Calculated properties

Mn4InGaC2 (P-6m2) by DFT (r2SCAN) => minimum manganese–carbon bond distance d_min 1.98 Å, minimum manganese–gallium bond distance d_min 2.66 Å, minimum manganese–indium bond distance d_min 2.86 Å